Calculated properties

Task: estimate the B3LYP-D4/C-PCM with no outer waters result for aqueous-phase [NbO(C2H4NO2)(OH)2(H2O)] (distorted octahedral, singlet, ligand bound by 1 amine N and 1 carboxyl O; ligand, in any protonation state: glycinate).
Answer: Nb–O(carboxyl) bond length 2.099 Å, Nb–N(amine) bond length 2.331 Å, r(Nb-oxo) 1.728 Å, Nb–OOH distance 1.945 Å and niobium–water bond length 2.439 Å

Task: estimate the B3LYP-D4/C-PCM with no outer waters result for aqueous [NbO(C2H4NO2)(OH)3]⁻ (distorted octahedral, singlet, ligand bound by 1 amine N and 1 carboxyl O; ligand, in any protonation state: glycinate).
Answer: Nb–O(carboxyl) bond length 2.258 Å, Nb–N(amine) bond length 2.343 Å, r(Nb-oxo) 1.749 Å, smallest Nb–O bond length to a hydroxido ligand 1.965 Å and longest Nb–O(hydroxo) distance 2.015 Å

Task: estimate the B3LYP-D4/C-PCM with no outer waters result for aqueous-phase [NbO(C2H3O2)(OH)2(H2O)] (distorted octahedral, singlet, ligand bound by 2 carboxyl O; ligand, in any protonation state: acetate).
Answer: Nb–O(carboxyl) bond length 2.226 Å, r(Nb-oxo) 1.724 Å, Nb–OOH distance 1.928 Å and niobium–water bond length 2.439 Å